Simulation summary

| Crystal | Symmetry | Case | Functional | Result |
|---|---|---|---|---|
| SrRuIrAs2 | I-4m2 | - | WC | density of states within about 0.2 eV of the Fermi energy 0.383 states/eV per atom |
| Al5Ru3 | P4mm | - | DFT-r2SCAN | density of states within about 0.2 eV of the Fermi energy 0.560 states/eV per atom |
| TaHfWMo | F-43m | on the lattice of TaNbWMo | HISS | density of states within about 0.2 eV of the Fermi energy 0.914 states/eV per atom; average band velocity magnitude at EF 6.634 10⁵ m/s |
| AuLa2Ba | P4mm | - | LDA (VWN) | density of states within about 0.2 eV of the Fermi energy 1.363 states/eV per atom; average band velocity magnitude at EF 2.569 10⁵ m/s |
| Al4NiCuTa4 | Amm2 | - | DFT-PBEsol | density of states within about 0.2 eV of the Fermi energy 0.573 states/eV per atom; isotropic shear modulus μ (Hill approximation) 77.21 GPa; polycrystalline Young's modulus (Hill) 201.4 GPa; isotropic Poisson ratio (VRH) 0.304; longitudinal sound speed in the polycrystalline material 5.110 km/s; aggregate shear-wave velocity VS 2.709 km/s |
| Cu2RuTa | I4/mmm | - | WC | density of states within about 0.2 eV of the Fermi energy 0.396 states/eV per atom; average band velocity magnitude at EF 4.421 10⁵ m/s |
| Sc3As2S | Immm | - | TPSS | density of states within about 0.2 eV of the Fermi energy 0.297 states/eV per atom |
| Cu5ZnPt2 | I4/mmm | - | DFT-r2SCAN | density of states within about 0.2 eV of the Fermi energy 0.217 states/eV per atom |
| Ga2Ir2YMg | P-3m1 | (0001) in-plane biaxial strain of +1% | DFT-PBEsol | density of states within about 0.2 eV of the Fermi energy 0.315 states/eV per atom; E(ε) − E(0) 2.738 meV per atom; mean in-plane stress σ∥ (positive = tensile) 2.563 GPa |
| 1T-PdSe2 | P-3m1 | -2% [0001] uniaxial strain | WC | density of states within about 0.2 eV of the Fermi energy 0.418 states/eV per atom; average band velocity magnitude at EF 5.291 10⁵ m/s |
| W3TaN4 | Amm2 | - | mBEEF | density of states within about 0.2 eV of the Fermi energy 0.442 states/eV per atom |
| MgHgMo2N4 | P-3m1 | - | optB88-vdW | density of states within about 0.2 eV of the Fermi energy 0.387 states/eV per atom |
| ordered Hf0.5Ti0.5Te2 | P2/m | - | DFT (LDA) | density of states within about 0.2 eV of the Fermi energy 0.415 states/eV per atom |
| InRh2Li | Fm-3m | - | PBEsol+D3(BJ)-ATM | density of states within about 0.2 eV of the Fermi energy 0.826 states/eV per atom; average band velocity magnitude at EF 4.608 10⁵ m/s |
| 1T-NbTe2 | - | +1.5% [11-20] uniaxial strain | r2SCAN+D3(BJ) | density of states within about 0.2 eV of the Fermi energy 0.638 states/eV per atom; average band velocity magnitude at EF 4.471 10⁵ m/s; E(ε) − E(0) 1.714 meV per atom; uniaxial stress σ (positive in tension) 1.397 GPa |
| Zr2CN | Pmma | - | HSEsol | density of states within about 0.2 eV of the Fermi energy 0.381 states/eV per atom |
| Ga2CdTe4 | R-3m | constrained to the MgGa2Te4 lattice | DFT-r2SCAN | density of states within about 0.2 eV of the Fermi energy 0.096 states/eV per atom |
| PdTa4 | I4/mmm | - | DFT-PBEsol | density of states within about 0.2 eV of the Fermi energy 0.997 states/eV per atom; isotropic shear modulus μ (Hill approximation) 53.10 GPa; polycrystalline Young's modulus (Hill) 147.2 GPa; stiffness matrix element C11 266.7 GPa; stiffness matrix element C12 219.1 GPa; stiffness matrix element C13 173.6 GPa |
| Mo4CoNb | Cmm2 | constrained to the NbWMo4 lattice | vdW-DF-cx | density of states within about 0.2 eV of the Fermi energy 1.045 states/eV per atom; spin polarisation near the Fermi level -27.31 %; highest spin magnetic moment among all atomic sites 1.171 μ_B |
| Cu2PtTi | P4/mmm | - | DFT-PBEsol | density of states within about 0.2 eV of the Fermi energy 1.308 states/eV per atom; average band velocity magnitude at EF 2.315 10⁵ m/s; isotropic shear modulus μ (Hill approximation) 36.18 GPa; polycrystalline Young's modulus (Hill) 101.9 GPa; stiffness matrix element C11 225.3 GPa; stiffness matrix element C12 198.4 GPa |
| Cd3InZn | Cm | constrained to the ZnInGa3 lattice | DFT-HSE06 | density of states within about 0.2 eV of the Fermi energy 0.385 states/eV per atom |
| ZnAgCu2 | P4/mmm | constrained to the Pd2AgZn lattice | WC | density of states within about 0.2 eV of the Fermi energy 0.312 states/eV per atom; average band velocity magnitude at EF 9.738 10⁵ m/s |
| Zn2Pd2La4BC | I4/mmm | +2.4% [100] uniaxial strain | DFT-PBEsol | density of states within about 0.2 eV of the Fermi energy 0.670 states/eV per atom; E(ε) − E(0) 1.899 meV per atom; uniaxial stress σ (positive in tension) 1.106 GPa |
| AlCuBaSi2 | I-4m2 | +1.6% uniaxial deformation along [001], cell otherwise fixed | DFT (LDA) | density of states within about 0.2 eV of the Fermi energy 0.261 states/eV per atom; E(ε) − E(0) 2.304 meV per atom; uniaxial stress σ (positive in tension) 2.073 GPa |
| HfNiP | P-6m2 | - | DFT-PBEsol | density of states within about 0.2 eV of the Fermi energy 0.546 states/eV per atom; average band velocity magnitude at EF 4.303 10⁵ m/s |
| 1T-VSe2 | - | (0001) in-plane biaxial strain of +0.8% | DFT-PBEsol | density of states within about 0.2 eV of the Fermi energy 0.589 states/eV per atom; average band velocity magnitude at EF 2.717 10⁵ m/s; spin polarisation near the Fermi level 7.10 %; highest spin magnetic moment among all atomic sites 0.710 μ_B |
| HfTi3CN3 | P4mm | - | DFT-PBEsol | density of states within about 0.2 eV of the Fermi energy 0.352 states/eV per atom; isotropic shear modulus μ (Hill approximation) 190.8 GPa; polycrystalline Young's modulus (Hill) 464.4 GPa; stiffness matrix element C11 528.5 GPa; stiffness matrix element C12 200.9 GPa; stiffness matrix element C13 111.0 GPa |
| CaYTeSe | R3m | - | DFT-PBEsol | density of states within about 0.2 eV of the Fermi energy 0.392 states/eV per atom; average band velocity magnitude at EF 5.773 10⁵ m/s; isotropic shear modulus μ (Hill approximation) 35.39 GPa; polycrystalline Young's modulus (Hill) 88.62 GPa; stiffness matrix element C11 104.5 GPa; stiffness matrix element C12 29.25 GPa |
| PtCoO2 | R-3m | - | r2SCAN+rVV10 | density of states within about 0.2 eV of the Fermi energy 0.112 states/eV per atom |
| AlAg2Pd2 | I4/mmm | - | r2SCAN+D3(BJ) | density of states within about 0.2 eV of the Fermi energy 0.245 states/eV per atom |
| Nb2MgB6 | P6/mmm | - | DFT-PBEsol | density of states within about 0.2 eV of the Fermi energy 0.160 states/eV per atom; isotropic shear modulus μ (Hill approximation) 236.9 GPa; polycrystalline Young's modulus (Hill) 542.2 GPa; stiffness matrix element C11 610.4 GPa; stiffness matrix element C12 78.95 GPa; stiffness matrix element C13 113.9 GPa |
| InCuIrZr | F-43m | - | HSE03 | density of states within about 0.2 eV of the Fermi energy 0.630 states/eV per atom; average band velocity magnitude at EF 4.222 10⁵ m/s; isotropic shear modulus μ (Hill approximation) 46.57 GPa; polycrystalline Young's modulus (Hill) 127.5 GPa; stiffness matrix element C11 193.9 GPa; stiffness matrix element C12 147.0 GPa |